{"formula": "rh-In₂O₃", "case": "Ce_In, 12.5% Ce-doped", "xc": "PBEsol", "remark": "doubtful", "net spin moment of the cell [μB]": 0.467, "largest spin moment on one atom [μB]": 0.467}
{"formula": "Hf₂ZrTiO₈", "sg": "I4̄", "case": "V_O[0] (4-fold site), supercell size: 24 atoms, reference: pure elements", "xc": "MACE-MPA-0 (machine-learned potential)", "formation energy [eV]": 5.2}
{"formula": "TiTaAl₂", "sg": "Cmmm", "xc": "PBEsol", "density of states within about 0.4 eV of the Fermi level [states/eV per atom]": 0.625}
{"formula": "SrPtIn₂ (001)", "sg": "Cmcm", "case": "11.8 Å slab", "xc": "MACE-MPA-0 (machine-learned potential)", "surface energy [J/m²]": 0.7}
{"formula": "CoFe (010)", "sg": "Cmmm", "case": "16.2 Å slab", "xc": "PBE", "work function [eV]": 4.9}
{"formula": "ordered Si₀.₅Sn₀.₅", "sg": "Cm", "xc": "PET-MAD-S 1.6 (machine-learned potential)", "formation energy [eV per atom]": 0.1}
{"formula": "ordered Si₀.₅Sn₀.₁₂₅Ge₀.₃₇₅", "sg": "P4̄3m", "xc": "PBE", "highest zone-centre vibration of the computed cell [cm⁻¹]": 383.6, "energy of mixing from SiGe and SiSn in the F-43m structure [meV/atom]": 29.04}
{"formula": "HfGeO₄", "sg": "Cmmm", "xc": "HSE06@PBE", "computed band gap [eV]": 3.4}
{"formula": "fluorite-type Al₂Cu", "case": "Al_Cu[0], 24-atom simulation cell, Al-rich chemical potentials", "xc": "PBEsol+D3(BJ)", "remark": "doubtful: it includes the strain energy of another functional's geometry", "formation energy [eV]": 0.8}
{"formula": "AlNbCSi", "sg": "R3m", "case": "Si_Al[0], simulation box of 28 atoms", "xc": "r2SCAN", "density of states within about 0.4 eV of the Fermi level [states/eV per atom]": 0.262}
{"formula": "PbSnO2", "case": "sheet", "xc": "PBE", "lattice constant a [Å]": 5.533, "lattice constant b [Å]": 5.552, "mean distance to the nearest neighbour [Å]": 2.260, "height between the outermost atoms [Å]": 2.531, "mean distance from O to its 4 nearest neighbours [Å]": 2.294}
{"formula": "InGaMgO4", "sg": "R3m", "case": "Pb substituting for In, 1 in 4", "xc": "r²SCAN+rVV10", "remark": "doubtful", "net spin moment of the cell [μB]": 0.125, "largest spin moment on one atom [μB]": 0.021}
{"formula": "Co₃Fe (111)", "sg": "Pm3̄m", "case": "4.0 Å slab", "xc": "PBEsol", "work function [eV]": 5.0}
{"formula": "Hf₂CN", "sg": "R3̄m", "case": "C_N[0], supercell size: 28 atoms, reference: pure elements", "xc": "r2SCAN", "formation energy [eV]": 1.6}
{"formula": "alpha-GeTe (112̄0)", "sg": "R3m", "case": "4.2 Å slab", "xc": "PBE", "ionization potential [eV]": 4.3}
{"formula": "Bi₂Te₂Se", "sg": "R3̄m", "case": "2D sheet, N = 2 layers", "lab value": "bulk Bi2Te2Se (R-3m): band gap = 0.29 eV (maximum of Bi2Te3-Bi2Se3 alloy series, near this composition)", "xc": "PBE+D3", "computed smallest direct gap [eV]": 0.564}
{"formula": "Ag2InSn", "sg": "P21/m", "case": "(010) surface, 7.4 Å film", "xc": "r2SCAN", "computed band gap [eV]": 0.0}
{"formula": "PtTe", "sg": "R3̄m", "case": "2D sheet, N = 2 layers", "xc": "rev-vdW-DF2", "work function [eV]": 4.8}
{"formula": "ordered Sn₀.₅Ge₀.₅Se", "sg": "Pmc2₁", "case": "2D sheet, N = 4 layers", "xc": "LDA", "remark": "doubtful", "electron affinity [eV]": 4.7}
{"formula": "ordered K₀.₅Na₀.₅Au₂", "sg": "P6₃mc", "xc": "PBE+D3", "remark": "doubtful: it includes the strain energy of another functional's geometry", "energy of mixing from KAu2 and NaAu2 in the P63/mmc structure [meV/atom]": 12.23}
{"formula": "BaPd₂PSb", "sg": "Cm", "xc": "PBE", "computed band gap [eV]": 0.0}
{"formula": "BiSb₃STe₃Se₂", "sg": "Cm", "xc": "PBE+D3(BJ)", "remark": "doubtful: the cell and its end members may not have kept one structure", "energy of mixing from BiSb3STe5 and BiSb3SSe5 in the Cm structure [meV/atom]": 25.15}
{"formula": "BiBr₃", "sg": "P3̄1m", "xc": "PBE+D3", "hole mass (harmonic mean over directions) [m_e]": 1.206}
{"formula": "MoFe₃ (0001)", "sg": "P6₃/mmc", "case": "8.1 Å slab", "xc": "PBEsol", "surface energy [J/m²]": 2.9}